compound & symmetry & system & theory & remark & result \\
\hline
an isolated pair of neutral Si and Xe atoms & - & lowest electronic state found, relative to the separate atoms & scalar-relativistic MP2 & not checked against measurements & potential energy of interaction with the atoms 2.8 Å apart 0.019 eV \\
carbon–xenon neutral-atom pair in isolation & - & lowest-energy state found, with respect to the isolated atoms & scalar-relativistic MP2 & not checked against measurements & potential energy of interaction with the atoms 0.15 Å apart 10573.6 eV; potential energy of interaction with the atoms 0.2 Å apart 6129.5 eV; potential energy of interaction with the atoms 0.25 Å apart 3801.9 eV; potential energy of interaction with the atoms 0.3 Å apart 2507.1 eV; potential energy of interaction with the atoms 0.35 Å apart 1750.1 eV; potential energy of interaction with the atoms 0.4 Å apart 1273.1 eV \\
InMe3 adsorbed on a free monolayer of WS2 & - & coverage 0.72 per nm², intact & r2SCAN+rVV10 & not checked against measurements & adsorption energy E$_{ads}$ (negative = exothermic) -0.56 eV \\
orthorhombic Pca2₁ ZrO$_{2}$ & - & coherently strained (101) film, +3% biaxial, single ferroelectric domain, 1-axis long, 3-axis parallel to the fluorite-referenced polarization & r2SCAN+rVV10 & - & elastic constant C33 without internal-strain relaxation 411 GPa \\
Si dangling bond backed by two Si and one Ge near the interface of the HfO$_{2}$/SiO$_{2}$ stack on Si$_{0.5}$Ge$_{0.5}$(001) strained to Si & - & 0.5 Å into the Si0.5Ge0.5 from interface 1, the upper (001) face of Si0.5Ge0.5 against SiO2, total charge 0, reaction: Si• + H2 → Si-H + H & RPBE & one path at one site in one model; the bonds that change differ from those named; the released atom ends up bonded, not free; the same calculation in HSE06 missed its lab check & E$_{a}$ (forward) 1.41 eV; reverse reaction barrier 1.23 eV; total-energy change from initial to final state 0.18 eV \\
monoclinic ZnGaInO$_{4}$ & P2/m & Mn atom occupying a Ga lattice site, Ga and Zn ordered in rows, charge 0, spin 2, about Cs symmetry, nucleus: In with 6 O at 2.15 to 2.27 Å, 3.66 Å from the atom with the most spin & PBEsol on HSE06 geometries & the isotropic part lacks core polarization & Fermi contact hyperfine parameter a of ¹¹⁵In 13.9 MHz; axial hyperfine parameter b for indium-115 (with A∥ = a + 2b) 0.85 MHz \\
α-quartz SiO2 & P3221 & C on O's site next to interstitial K, charge 0, C1 symmetry, local vibrational mode: the 2nd highest of 2, in a phonon gap & DFT (r2SCAN) & its lab check passed, but had no case like this; may lie within the host's longitudinal optical band & ω$_{harm}$ 909 cm⁻¹; vibrational frequency in the harmonic approximation with the defect's C labelled as ¹³C rather than ¹²C 886 cm⁻¹; harmonic vibrational frequency with silicon-30 substituted for silicon-28 at a site 1.84 Å from the defect's carbon atom 905 cm⁻¹ \\
beta-Si$_{3}$N$_{4}$ & P6$_{3}$/m & Sc atom occupying a Si lattice site, in the q = -1 charge state & hybrid DFT (HSE06) & its small supercell probably lowers the symmetry & on-site IFC of Sc (softest axis) 20.3 eV/Å²; intermediate principal value of the onsite force-constant tensor Φ$_{ii}$ of the scandium atom 25.4 eV/Å²; maximum principal value of the onsite force-constant tensor Φ$_{ii}$ of the scandium atom 30.8 eV/Å² \\
HfZrO4 & Pc & vacancy of Zr, net spin 0 μB at charge -2 and 1 μB at charge -3, in a metastable form at charge -3 & DD-r2SCAN & a lower electronic state was found; one charge is never the lowest (negative U); one vibration describes it poorly; such values missed their lab check & mean number of phonons emitted (Huang–Rhys factor) on relaxing in charge state -2 from the charge -3 geometry 33; effective phonon energy ħΩ in charge state -2, along the -2/-3 configuration coordinate 88 meV; effective phonon energy ħΩ in charge state -3, along the -2/-3 configuration coordinate 47 meV \\
amorphous phase of In-Ga-Zn-O with 3:1:1 cation stoichiometry & - & O atom (bonded to 1 In and 2 Ga at 1.84 to 2.06 Å), pristine, quenched model 4 & r2SCAN with semicore states & such values missed their lab check; a learned potential made the glass & ¹⁷O C_Q 6.07 MHz \\
O2 adsorbed on bare CoSi2(111), ending in a Si-Co-Si trilayer & - & coverage 0.91 per nm², intact & r2SCAN+rVV10 & at best metastable, as a reacted form is lower in r2SCAN+rVV10; a bond of the surface opens & Q$_{Bader}$(adsorbate), net -1.64 e; ΔΦ 0.32 eV; adsorbate spin magnetic moment from Hirshfeld partitioning (absolute value) 0.00 μ_B \\
amorphous phase of In-Ga-Zn-O with 1:1:4 cation stoichiometry & - & Zn atom (bonded to 4 O; to 5 O without the defect; 2.07 Å from the defect) at an O vacancy holding one H (charge -1; as H on metal; the missing O was bonded to 1 Ga and 2 Zn; nearest metals Zn at 1.6 Å, Zn at 1.7 Å, Zn at 2.1 Å, Zn at 2.2 Å and Zn at 3.3 Å) & DFT (r2SCAN) & such values missed their lab check; a learned potential made the glass; it may ionize in a larger cell; metals trap two of the electrons, and in HSE06 such forms are almost never as stable as charge +1; includes a lasting rearrangement of the glass & nuclear quadrupole coupling constant C_Q of ⁶⁷Zn 33.3 MHz; quadrupolar asymmetry parameter η$_{Q}$ 0.63 \\